SiC₂N₄ (Pn3̄m, #224), +1.2% (111) biaxial strain by TASK → median energy of the optical transitions 7.651 eV
SnSe₂ (stannic selenide) (R3̄m, #166) by LDA (remark: doubtful: it relaxed to a cell whose proportions differ from the given one's by over 8%) → bulk modulus 36 GPa
KNaMnH₆ (I4̄m2, #119) by HSE06+SOC → computed band gap 4.0 eV
SrPbF6 (R-3) by PBEsol → computed smallest direct gap 3.755 eV
KOsOBr₄ (C2/m, #12) by TASK (remark: doubtful: the average over energy may be far from the value at the Fermi level itself, and can even change the other way) → density of states within about 0.2 eV of the Fermi level 0.841 states/eV per atom
Al₇PBi₂Sb₄ (R3m, #160) by r2SCAN → volume 29 Å³ per atom
Pb₄SSe₂Te (R3̄m, #166), R3m chemical order, 40% hetero-pairs by SevenNet-l3i5 (machine-learned potential) → energy relative to the R3m order with 20% unlike pairs 1.574 meV/atom
Li₂Ta₂SeTe₃ (P3m1, #156), pressure: 4 GPa by r2SCAN0 → computed band gap 1.7 eV
IrCuNi₂Al₄ (R3̄m, #166) by HSE06 → energy of formation -0.7 eV per atom
Ba2AsTaO6 (Fm-3m) by r2SCAN → hole mass (harmonic mean over directions) 0.320 m_e, median energy of the optical transitions 6.644 eV
InAg2Sb (P21/m) by PET-OMat-S (machine-learned potential) → bulk modulus 59 GPa
CdHfO₃ (cadmium hafnate) (R3̄, #148), in the CaHfO₃ lattice by r2SCAN → bulk modulus 143 GPa
Hg₃Zn₄S₅Se₂ (R3m, #160) by r2SCAN → computed band gap 0.2 eV
Y₈Pd (P6̄2m, #189), -2.4% (0001) biaxial strain by TASK → density of states within about 0.2 eV of the Fermi level 1.027 states/eV per atom
Zr6CSn (R-3) by HSE06 → volume 21 Å³ per atom
Fr₂KI₃ (P3̄m1, #164), P3m1 chemical order, 17% hetero-pairs by r2SCAN → volume 56 Å³ per atom